{"formula": "gas-phase dissociative ionization e⁻ + Ir(C5Me5) → Ir⁺ + C5Me5 + 2 e⁻", "xc": "ωB97M-V//ωB97X-D3(BJ)", "remark": "not checked against measurements; a ground state's spin is unsure", "thermochemical threshold energy at 0 K [eV]": 11.83}
{"formula": "surface reaction H2O_ads → OH_ads + H_ads on Mo(110) with 10.7 × 10¹⁴ cm⁻² of preadsorbed F", "case": "surface cell area 1.12 nm²", "xc": "RPBE//rev-vdW-DF2", "remark": "not checked against measurements; the layer has a lower arrangement that the search missed", "reaction energy (each species adsorbed separately) [eV]": -0.87}
{"formula": "β-Si3N4", "sg": "P6_3/m", "case": "point defect Mg_{Si}, charge 0, Cs symmetry, local vibrational mode: the 4th highest of 6, mostly of atoms other than the defect's Mg, in a phonon gap", "xc": "DFT-r2SCAN", "share of the mode's kinetic energy (on an N 1.96 Å from the defect's Mg)": 0.55, "share of the mode's kinetic energy (on the defect's Mg)": 0.06}
{"formula": "zinc-blende GaP", "sg": "F-43m", "case": "Zr on Ga's site, with the pure elements as reservoirs", "xc": "rev-vdW-DF2 with HSE06 band edges", "remark": "not checked against measurements", "formation energy with Fermi level in mid gap [eV]": 0.85, "most stable charge with Fermi level in mid gap [e]": 1}
{"formula": "SiO2/Si3N4", "case": "N vacancy (charge -1; 5.8 Å into the amorphous Si3N4 from the interface; nearest its centre are Si at 1.1 Å, Si at 1.7 Å and Si at 1.8 Å) in a stack", "xc": "PBEsol on HSE06 geometries", "remark": "atoms' shifts narrowly missed their lab check; one small model of the interface", "initial-state N 1s binding-energy shift caused by the defect (one atom 2.7 Å from the defect's centre, the 2nd highest in value of 3 sorts there) [eV]": -0.30, "initial-state N 1s binding-energy shift caused by the defect (one atom 2.7 Å from the defect's centre, the highest in value of 3 sorts there) [eV]": -0.22, "initial-state N 1s binding-energy shift caused by the defect (one atom 2.8 Å from the defect's centre) [eV]": -0.19, "initial-state Si 2p binding-energy shift caused by the defect (one atom 2.9 Å from the defect's centre) [eV]": -0.60, "initial-state N 1s binding-energy shift caused by the defect (one atom 3.0 Å from the defect's centre) [eV]": -0.50, "initial-state Si 2p binding-energy shift caused by the defect (one atom 3.2 Å from the defect's centre) [eV]": -0.44}
{"formula": "amorphous InGaZnO_x (In/Ga/Zn molar ratio 2/1/1)", "case": "O atom (neighbours Zn at 1.83 Å (which has 3 O), In at 2.06 Å (5 O), In at 2.17 Å (6 O)), no defects, quench #1, broadening = 1 eV, energy calibrated to expt. ZnO peak", "xc": "r²SCAN with a full core hole", "remark": "such values missed their lab check; a learned potential made the glass", "onset of the O K-edge absorption (where the cross-section reaches 0.25 Mb) [eV]": 531.36, "centroid of the O K-edge absorption (over 528 to 548 eV) [eV]": 538.69, "peak energy of the O K-edge absorption (1st of 3 peaks) [eV]": 533.3, "peak energy of the O K-edge absorption (2nd of 3 peaks) [eV]": 538.3, "peak energy of the O K-edge absorption (3rd of 3 peaks) [eV]": 541.8}
{"formula": "a-Al2O3 with a surface OH coverage of 7.2 per nm²", "case": "reaction [C5H7O2]* + MoCl5 → Cl* + [C5H7O2]MoCl4* at a full inhibitor layer of acetylacetone (enol) (bound by Hacac + OH* → C5H7O2* + H2O; 3.6 per nm²), less one molecule per cell,, A = 1.11 nm², P = 10 Pa", "xc": "transition-state theory on optB88-vdW//r²SCAN+rVV10", "remark": "not checked against measurements; an unconfirmed saddle; one patch of a glass that a learned potential made; the product can fall back, so it assumes a further step that takes 1 s; the slab has a lower form; with estimated vibrations", "log10 of the net rate per site in s⁻¹, ignoring competing reactions (250 °C)": -14.4, "log10 of the net rate per site in s⁻¹, ignoring competing reactions (400 °C)": -14.6, "log10 of the net rate per site in s⁻¹, ignoring competing reactions (550 °C)": -14.8}
{"formula": "aqueous-phase [Ce(HSO4)(H2O)7]2+", "case": "square antiprismatic, doublet, ligand bound by 1 sulfuryl O, protonated at sulfuryl O; ligand, in any protonation state: sulfate", "xc": "B3LYP-D4/C-PCM with no outer waters", "bond length from Ce to the ligand's sulfuryl O [Å]": 2.530, "shortest bond length from Ce to water [Å]": 2.533, "longest bond length from Ce to water [Å]": 2.658}
{"formula": "the second transition state in the aqueous cleavage of the Si-N bond of Si(CH3)3-NHSiH3 (a cluster model of SiCN) by OH⁻", "case": "3 further explicit waters, etchant at 1 mol/L, associative path; at this point: Si-N breaks and H transfer", "xc": "ωB97M-V/SMD//B3LYP-D4", "Si-N Wiberg bond order (bond to the leaving group)": 0.37, "intrinsic atomic orbital charge on the central Si [e]": 1.48, "intrinsic atomic orbital charge on the leaving N [e]": -1.07}
{"formula": "amorphous In-Ga-Zn oxide (In:Ga:Zn = 2:1:2)", "xc": "DFT-r2SCAN", "remark": "a learned potential made the glass; sensitive to soft modes", "ionic part of the static dielectric constant": 9.5}
{"formula": "a shorted capacitor of polar (Pca21) Hf0.5Zr0.5O2 (111) between Ru(0001) electrodes", "case": "6 cation planes thick, ordered alloy, hcp Ru strained to fit the film, abrupt single-domain model, polarization counted from cubic fluorite, with 1 O removed for each outermost cation at its top interface, at the top electrode", "xc": "TASK on r²SCAN+rVV10 geometries", "remark": "the same calculation in r2SCAN+rVV10 missed its lab check; includes any change in the interface's bonding", "change in the electron barrier on polarization switching (pointing away from the electrode minus toward it) [eV]": 0.19}
{"formula": "gas-phase reaction In(OEt)3 + H2O → In(OH)(OEt)2 + EtOH", "xc": "transition-state theory on CCSD(T)//PBE0-D3(BJ)", "remark": "not checked against measurements; the saddle lies below the separated products; the reactants first form a complex; the barrier from the reactants' complex may be much higher", "log10 of the rate per molecule in s⁻¹ under 100 Pa of the co-reactant (300 °C)": 6.4, "log10 of the rate per molecule in s⁻¹ under 100 Pa of the co-reactant (400 °C)": 5.8}
{"formula": "OH-terminated amorphous SiO2 (4.1 OH nm⁻²)", "case": "band of the Si-O stretch of OH bonded to Si (mixed with the motion of the slab's own bonds; 3 modes per cell) at the reacting site before the step O-H* + Si(nPr)(OMe)3 → O-Si(nPr)(OMe)2* + MeOH, cell area 1.5 nm²", "xc": "DFT-PBEsol", "remark": "not checked against measurements; one small patch, and a learned potential made the glass; less sure, as it couples to atoms that were held", "infrared intensity (per cell, field normal to the surface) [km/mol]": 98}
{"formula": "amorphous SiOₓ with x = 1.5 (modelled as Si44O66)", "case": "reaction Si-Si + H2O → Si-OH + H-Si of one molecule with one Si-Si bond, at one 2.31 Å bond picked as typical, with the attacked Si bonded to 1 O and 3 Si, and the leaving Si to 3 O and 1 Si at angles of 105°, 111° and 116° to the bond", "xc": "PBE0-D3(BJ) on r²SCAN+rVV10 geometries", "remark": "the same calculation in r2SCAN+rVV10 missed its lab check on reaction energies; the glass is a bond-switching model", "reaction energy (from the free gas and the empty glass, negative if favourable) [eV]": -0.20}
{"formula": "near-interface Si vacancy in a pseudomorphic Si0.75Ge0.25/Si(001) heterostructure", "case": "d_int = 0.7 Å in Si0.75Ge0.25 (interface #1), 1NN shell: 1 Ge, 3 Si", "xc": "HISS", "remark": "one site in one model; the same calculation in HSE06 missed its lab check", "transition level above valence band of Si0.75Ge0.25 (+1/0) [eV]": 0.13, "transition level above valence band of Si0.75Ge0.25 (0/-1) [eV]": 0.63, "transition level above valence band of Si0.75Ge0.25 (-1/-2) [eV]": 1.01}
{"formula": "O-covered TiN(111) (1 ML O in the sites the next N layer would occupy), 1/3 of the O carrying H", "case": "reaction C5H13O2Si* + H* → C3H8 + C2H6O2Si* at a full inhibitor layer of trimethoxy(propyl)silane (bound by Si(nPr)(OMe)3 + H* → SiC5H13O2* + CH4O; 1.8 per nm²), 1.62 nm² supercell", "xc": "transition-state theory on rev-vdW-DF2//r²SCAN+rVV10", "remark": "r2SCAN+rVV10 missed its lab check on layers' densities and losses; a higher saddle may lie on the way", "Arrhenius activation energy of the forward reaction (250 °C) [eV]": 1.76, "log10 of the rate constant of the forward reaction in s⁻¹ (250 °C)": -3.7, "log10 of the reverse rate constant in s⁻¹ (250 °C)": 11.6}
{"formula": "Cu2O(100) with 5.6 bridging OH per nm² (a model of copper's native oxide)", "case": "reaction Hf(NO3)4 → Hf(NO3)3* + NO3*, 1.43 nm² cell, gas at 10 Pa", "xc": "transition-state theory on r²SCAN+rVV10", "remark": "this method missed its lab check on sticking probabilities; with estimated vibrations", "log10 of the prefactor of the reaction from the adsorbed state in s⁻¹ (250 °C)": 13.2, "log10 of the rate constant of the reaction from the adsorbed state in s⁻¹ (250 °C)": 0.5}
{"formula": "the gas-phase dissociative ionization e⁻ + SiH2FBr → SiHFBr + H⁺ + 2 e⁻", "xc": "r²SCAN-D4//ωB97X-D3(BJ)", "remark": "not checked against measurements", "thermochemical threshold energy at 0 K [eV]": 17.33}
{"formula": "gaseous Ti(NMe2)2(OH)", "case": "name: bis(dimethylamido)(hydroxo)titanium", "xc": "ωB97M-V//ωB97X-D3(BJ)", "remark": "a ground state's spin is unsure; spin-contaminated", "Ti 3d share of the extra electron's orbital in the relaxed anion [%]": 68, "Ti 4s share of the extra electron's orbital in the relaxed anion [%]": 26, "root-mean-square radius of the extra electron's orbital in the relaxed anion [Å]": 1.8}
{"formula": "a-InGaZnO4 obtained at a quenching rate of 270 K ps⁻¹", "case": "Zn atom (bonded to 4 O; 1.85 Å from the defect) at an O vacancy (charge +2; the missing O was bonded to 1 In and 2 Zn; nearest metals Zn at 1.9 Å, Zn at 2.3 Å, In at 2.4 Å, Zn at 3.3 Å and In at 3.3 Å)", "xc": "DFT-r2SCAN", "remark": "not checked against measurements; a learned potential made the glass; without the cell's charged background, about 0.2 eV higher per unit of positive charge; with the core hole its sign may differ", "initial-state Zn 1s binding-energy shift (relative to its element's mean in the defect-free film) [eV]": 0.29, "initial-state Zn 1s binding-energy shift (relative to the same atom without the defect) [eV]": 0.21}
{"formula": "gas-phase dissociation AlCl3(thf) → AlCl2(thf) + Cl", "case": "thf: tetrahydrofuran", "xc": "B2GP-PLYP-D3(BJ)//ωB97X-D3(BJ)", "remark": "not checked against measurements", "bond dissociation energy at 0 K [eV]": 5.35}
{"formula": "monoclinic HfO2", "sg": "P21/c", "case": "F on O's site next to F on O's site, charge -1, spin 1/2, on the O site with 3 Hf at a mean 2.08 Å and the O site with 3 Hf at a mean 2.08 Å, about C1 symmetry, nucleus: F with 3 Hf at 2.23 to 2.33 Å, 1 F at 2.28 Å and 2 O at 2.53 to 2.54 Å, part of the defect, 2.23 Å from the atom with the most spin", "xc": "PBEsol on HSE06 geometries", "remark": "in a test radical the isotropic part was over 25% off the all-electron value", "isotropic ¹⁹F hyperfine coupling a [MHz]": 11.9, "axial ¹⁹F hyperfine coupling b (A∥ = a + 2b) [MHz]": 13.7}
{"formula": "N substituting for O at the 180° domain wall on (100) in ferroelectric orthorhombic (Pca2_1) Hf0.5Zr0.5O2", "case": "with the tetragonal pattern reversed and the polar layers in register, cations ordered in planes that alternate along c, charge -1, defect at (0.25, 0.25, 0.25) of the non-polar parent's cell, 4-fold O site, one defect per 51 Å² of wall, wall moving with oxygen crossing the cation plane", "xc": "PBEsol on r²SCAN+rVV10 geometries", "remark": "not checked against measurements; a lower state, in which the wall leaves or distant rows reverse, isn't counted; uncorrected for its images' field, which can attract the wall", "barrier for the wall to step through the defect (easier direction) [eV]": 0.036, "barrier for the wall to step through the defect (harder direction) [eV]": 0.177}
{"formula": "clean Co(0001)", "case": "reaction AlMe2(OiPr) → C5H12AlO* + H* (by C-H scission; AlMe2(OiPr) = isopropoxodimethylaluminium), 0.84 nm² supercell", "xc": "r²SCAN+rVV10", "remark": "this method missed its lab check on barriers", "activation barrier (from the adsorbed state) [eV]": 0.27, "transition-state energy (relative to the separated reactants) [eV]": -1.62}
{"formula": "Pca2₁ ZrO2 with 6.25% Y on cation sites, compensated by vacancies on 1.56% of O sites", "case": "(001) thin film under -2% biaxial strain, one quasirandom Zr30Y2O63 supercell", "xc": "r²SCAN+rVV10", "remark": "not checked against measurements", "lattice constant a [Å]": 5.175, "lattice constant b [Å]": 4.975, "lattice constant c [Å]": 5.182}
{"formula": "SiH4/Si(111):F, with each top-layer Si bonded to a single F", "case": "molecular adsorption, coverage 0.87 nm⁻²", "xc": "ωB97M-V//r²SCAN+rVV10", "remark": "not checked against measurements; an idealized termination", "adsorption energy (negative if bound) [eV]": -0.15}
{"formula": "Sn-doped t-Hf0.5Zr0.5O2 (P42/nmc, 6.25% Sn on cation sites)", "case": "polar-phase (111) in-plane lattice, ε_∥ = 0%, this phase in its lowest-energy epitaxial orientation, single quasirandom Hf15Zr15Sn2O64 supercell", "xc": "DFT (LDA)", "remark": "not checked against measurements", "shortest edge of the pseudocubic cell [Å]": 5.017, "middle edge of the pseudocubic cell [Å]": 5.021, "longest edge of the pseudocubic cell [Å]": 5.134}
{"formula": "reaction RuCp2* → Ru(cyclo[CCHCHCHCH])(Cp)* + H* on Al-terminated RuAl(100)", "xc": "RPBE//rev-vdW-DF2", "remark": "this method puts whole depositions too far uphill", "reaction energy (each species adsorbed separately) [eV]": -0.80}
{"formula": "oxygen vacancy (V_O) in the vicinity of the β-Ga2O3(-201)/amorphous Al2O3 interface", "case": "1.0 Å from interface 2 in a-Al2O3, coordinated by 3 Al", "xc": "DFT-HSE06", "remark": "one site in one model; one charge is only metastable; a lower structure may be missing; this method missed its lab check; includes rebonding", "vertical level above valence band of β-Ga2O3 (charge +1 to +2) [eV]": 2.75, "relaxation energy after the vertical transition (charge +1 to +2) [eV]": 2.30, "mass-weighted displacement ΔQ between the charge states (+2/+1) [amu^½ Å]": 8.2}
{"formula": "amorphous In-Ga-Zn oxide (In:Ga:Zn = 1:1:4)", "case": "O atom (bonded to 1 Ga and 3 Zn; to 1 Ga and 2 Zn without the defect; 3.45 Å from the defect) at interstitial H (charge -1; as a hydroxyl; nearest metals In at 2.4 Å, Zn at 2.5 Å, In at 2.6 Å, Zn at 2.6 Å and Ga at 3.5 Å)", "xc": "DFT-r2SCAN", "remark": "such values missed their lab check; a learned potential made the glass; it may ionize in a larger cell; metals trap two of the electrons, and in HSE06 such forms are almost never as stable as charge +1", "quadrupole coupling C_Q of ¹⁷O [MHz]": -2.44, "field-gradient asymmetry η": 0.67}
{"formula": "zincblende BP", "case": "point defect Mo_{i}, each chemical potential set to the energy per atom of the pure element", "xc": "r²SCAN with HSE06 band edges", "remark": "a lower state may be missing; not checked against measurements", "formation energy with Fermi level in mid gap [eV]": 6.10, "most stable charge with Fermi level in mid gap [e]": 0.00}
{"formula": "diamond (C)", "case": "point defect Mo_{C}, spin state with total moment 0 μB for defect charge +2 and 1 μB for defect charge +1", "xc": "HISS", "remark": "such values missed their lab check", "emission width at 0 K (electron capture at charge +2) [eV]": 0.20}